Computed values

Task: estimate the r2SCAN result for a 2D slab of Mn2CoO6.
Answer: largest single-site spin moment (m_max) 2.688 μ_B

Task: estimate the LDA result for the neutral aluminum self-interstitial (Al_i) in LaCu4Al8 (Immm) (26-atom supercell, elemental reference states) (remark: doubtful: it includes the strain energy of another functional's geometry).
Answer: formation enthalpy 2.1 eV

Q: What does PBEsol give for Ag3Cu4 (I4mm)?
A: The density of electronic states g(E) within roughly 0.4 eV on either side of the Fermi level is 0.287 states/eV per atom.

Q: What does AM05 give for a neutral phosphorus vacancy (V_P) in Ba2Ca2PBiO (I4mm) (simulation box of 35 atoms) (remark: doubtful)?
A: The net spin magnetisation per cell is 0.000 μ_B and the largest single-site spin moment (m_max) is 0.000 μ_B.

Q: What does MS-PBEl give for Hf4IrAs(1 0 1) (P4/mcc) (8.4 Å slab)?
A: The density of electronic states g(E) within roughly 0.2 eV on either side of the Fermi level is 0.875 states/eV per atom.

Q: What does r2SCAN give for Cd2ZnTe3 (Cc)?
A: The unit-cell edge length a is 7.839 Å, the cell length b is 13.62 Å and the cell length c is 7.818 Å.

Q: What does LDA give for La2W2O9 (P-1) (remark: doubtful: it includes the strain energy of another functional's geometry)?
A: The E_f is -3.1 eV/atom.
Experiment gives La2W2O9 (P-1) a formation enthalpy of -3707 kJ/mol.

Task: estimate the HSE06 result for a neutral Ca vacancy in Ca2MgZn4Ge3 (P-4m2) (30-atom cell, from the pure elements) (remark: doubtful: it includes the strain energy of another functional's geometry).
Answer: formation enthalpy 2.7 eV